Crystal; Functional; Excess volume [Å]
a Σ9(114) grain boundary in Cu, second form; PET-MAD (a learned potential, grain ang: 20, relaxed ang: 15); 0.255